Simulation summary

We ran r²SCAN with spin–orbit coupling on valence-band holes in hexagonal trisodium bismuthide [P6₃/mmc, hexagonal] (remark: The undoped crystal's own electrons and holes change the coefficient by 10 μV/K or more up to 10¹⁹ per cm³ at 300 K, up to 10²⁰ at 600 K and up to 10²⁰ at 900 K, and the second set's often at heavier doping and lower temperature too. Those values, of which some even have their sign reversed, hang on the gap, and on giving electrons and holes the same relaxation time. r2SCAN can close a real gap. HSE06 gives these bands a gap of 0.02 eV) and found that its Seebeck coefficient at 300 K and a carrier concentration of 1e+18 cm⁻³ is -6 μV K⁻¹, its Seebeck coefficient at 300 K and a carrier concentration of 1e+19 cm⁻³ is 148 μV K⁻¹, its Seebeck coefficient at 300 K and a carrier concentration of 1e+20 cm⁻³ is 96 μV K⁻¹ and its Seebeck coefficient at 300 K and a carrier concentration of 1e+21 cm⁻³ is 43 μV K⁻¹. We ran HSE06 with spin–orbit coupling on valence-band holes in CaCuSF [P4/nmm, tetragonal] and found that its Seebeck coefficient at 300 K and a carrier concentration of 1e+18 cm⁻³ is 669 μV K⁻¹, its Seebeck coefficient at 300 K and a carrier concentration of 1e+19 cm⁻³ is 471 μV K⁻¹, its Seebeck coefficient at 300 K and a carrier concentration of 1e+20 cm⁻³ is 273 μV K⁻¹ and its Seebeck coefficient at 300 K and a carrier concentration of 1e+21 cm⁻³ is 84 μV K⁻¹. When holes in Sc3AlO6 [R-3] is calculated with HSE06 with spin–orbit coupling, the Seebeck coefficient at 300 K and a carrier concentration of 1e+18 cm⁻³ is 744 μV K⁻¹, the Seebeck coefficient at 300 K and a carrier concentration of 1e+19 cm⁻³ is 545 μV K⁻¹, the Seebeck coefficient at 300 K and a carrier concentration of 1e+20 cm⁻³ is 348 μV K⁻¹ and the Seebeck coefficient at 300 K and a carrier concentration of 1e+21 cm⁻³ is 161 μV K⁻¹. We ran HSE06 with spin–orbit coupling on holes in AgPN2 [I-42d] and found that its Seebeck coefficient at 300 K and a carrier concentration of 1e+18 cm⁻³ is 604 μV K⁻¹, its Seebeck coefficient at 300 K and a carrier concentration of 1e+19 cm⁻³ is 407 μV K⁻¹, its Seebeck coefficient at 300 K and a carrier concentration of 1e+20 cm⁻³ is 222 μV K⁻¹ and its Seebeck coefficient at 300 K and a carrier concentration of 1e+21 cm⁻³ is 113 μV K⁻¹. When valence-band holes in MgInGaF₆ (magnesium indium gallium fluoride) [P312, trigonal] is calculated with HSE06 with spin–orbit coupling, the Seebeck coefficient at 300 K and a carrier concentration of 1e+18 cm⁻³ is 616 μV K⁻¹, the Seebeck coefficient at 300 K and a carrier concentration of 1e+19 cm⁻³ is 419 μV K⁻¹, the Seebeck coefficient at 300 K and a carrier concentration of 1e+20 cm⁻³ is 228 μV K⁻¹ and the Seebeck coefficient at 300 K and a carrier concentration of 1e+21 cm⁻³ is 84 μV K⁻¹. When valence-band holes in tellurium [R3̄, rhombohedral] is calculated with r²SCAN with spin–orbit coupling (remark: The undoped crystal's own electrons and holes change the coefficient by 10 μV/K or more up to 10¹⁸ per cm³ at 600 K and up to 10²⁰ at 900 K, and the second set's often at heavier doping and lower temperature too. Those values hang on the gap, and on giving electrons and holes the same relaxation time. r2SCAN usually makes a gap too narrow. HSE06 gives these bands a gap of 0.77 eV), the Seebeck coefficient at 300 K and a carrier concentration of 1e+18 cm⁻³ is 554 μV K⁻¹, the Seebeck coefficient at 300 K and a carrier concentration of 1e+19 cm⁻³ is 360 μV K⁻¹, the Seebeck coefficient at 300 K and a carrier concentration of 1e+20 cm⁻³ is 191 μV K⁻¹ and the Seebeck coefficient at 300 K and a carrier concentration of 1e+21 cm⁻³ is 73 μV K⁻¹. When valence-band holes in C₆H₁₂CaO₁₄P₂ [P1̄, triclinic] is calculated with HSE06 with spin–orbit coupling (remark: The holes are so heavy that they may hop rather than move in bands, which the calculation assumes), the Seebeck coefficient at 300 K and a carrier concentration of 1e+18 cm⁻³ is 791 μV K⁻¹, the Seebeck coefficient at 300 K and a carrier concentration of 1e+19 cm⁻³ is 593 μV K⁻¹, the Seebeck coefficient at 300 K and a carrier concentration of 1e+20 cm⁻³ is 394 μV K⁻¹ and the Seebeck coefficient at 300 K and a carrier concentration of 1e+21 cm⁻³ is 192 μV K⁻¹. We ran r²SCAN with spin–orbit coupling on mobile electrons in CaSb₂F₁₂ [P1̄, triclinic] and found that its Seebeck coefficient at 300 K and a carrier concentration of 1e+18 cm⁻³ is -476 μV K⁻¹, its Seebeck coefficient at 300 K and a carrier concentration of 1e+19 cm⁻³ is -281 μV K⁻¹, its Seebeck coefficient at 300 K and a carrier concentration of 1e+20 cm⁻³ is -111 μV K⁻¹ and its Seebeck coefficient at 300 K and a carrier concentration of 1e+21 cm⁻³ is -25 μV K⁻¹. When valence-band holes in gallium monosulfide [R3̄m, rhombohedral] is calculated with r²SCAN with spin–orbit coupling, the Seebeck coefficient at 300 K and a carrier concentration of 1e+18 cm⁻³ is 491 μV K⁻¹, the Seebeck coefficient at 300 K and a carrier concentration of 1e+19 cm⁻³ is 295 μV K⁻¹, the Seebeck coefficient at 300 K and a carrier concentration of 1e+20 cm⁻³ is 118 μV K⁻¹ and the Seebeck coefficient at 300 K and a carrier concentration of 1e+21 cm⁻³ is 26 μV K⁻¹. When valence-band holes in calcium dioxide [C2/c, monoclinic] is calculated with HSE06 with spin–orbit coupling, the Seebeck coefficient at 300 K and a carrier concentration of 1e+18 cm⁻³ is 734 μV K⁻¹, the Seebeck coefficient at 300 K and a carrier concentration of 1e+19 cm⁻³ is 536 μV K⁻¹, the Seebeck coefficient at 300 K and a carrier concentration of 1e+20 cm⁻³ is 339 μV K⁻¹ and the Seebeck coefficient at 300 K and a carrier concentration of 1e+21 cm⁻³ is 154 μV K⁻¹. We ran HSE06 with spin–orbit coupling on valence-band holes in vanadium dioxide fluoride [Pnma, orthorhombic] and found that its Seebeck coefficient at 300 K and a carrier concentration of 1e+18 cm⁻³ is 710 μV K⁻¹, its Seebeck coefficient at 300 K and a carrier concentration of 1e+19 cm⁻³ is 512 μV K⁻¹, its Seebeck coefficient at 300 K and a carrier concentration of 1e+20 cm⁻³ is 314 μV K⁻¹ and its Seebeck coefficient at 300 K and a carrier concentration of 1e+21 cm⁻³ is 123 μV K⁻¹. We ran r²SCAN with spin–orbit coupling on mobile electrons in Zr₃SiO₈ [I4̄2m, tetragonal] and found that its Seebeck coefficient at 300 K and a carrier concentration of 1e+18 cm⁻³ is -674 μV K⁻¹, its Seebeck coefficient at 300 K and a carrier concentration of 1e+19 cm⁻³ is -477 μV K⁻¹, its Seebeck coefficient at 300 K and a carrier concentration of 1e+20 cm⁻³ is -287 μV K⁻¹ and its Seebeck coefficient at 300 K and a carrier concentration of 1e+21 cm⁻³ is -139 μV K⁻¹.